Computed values

crystal; symmetry; case; method; remark; substitution energy [eV]
GaZn2; I4/mmm; In incorporated on the Ga sublattice (In_Ga), 1 in 9; PBEsol; -; 0.32
PbFCl-type CaClH; P4/nmm; Se incorporated on the Cl sublattice (Se_Cl), 1 in 16; optPBE-vdW; doubtful: it includes the strain energy of another functional's geometry; 3.17
ordered In0.75Ga0.25Bi; P-43m; Al incorporated on the Ga sublattice (Al_Ga), 1 in 4; r2SCAN; -; -0.04
IrNbZn; P-62m; Ga incorporated on the Zn sublattice (Ga_Zn), 1 in 9; r2SCAN; -; -0.70
CoFe3P4; Pm; Mn incorporated on the Co sublattice (Mn_Co), 1 in 4; PBEsol; -; 0.21
ordered In3Se1.5S2.5; R3m; N incorporated on the S sublattice (N_S) (site 1 of 3), 1 in 10; r2SCAN+D4+SOC; doubtful: it includes the strain energy of another functional's geometry; 1.10
Ta2CuAl5; P4/mmm; Mn substituting for Cu, 1 in 4; HSE06; doubtful: it includes the strain energy of another functional's geometry; -0.08
Mo2S8TiW; Pmm2; Sb incorporated on the Mo sublattice (Sb_Mo) (site 2 of 2), 1 in 4; r2SCAN+D3(BJ); -; 4.15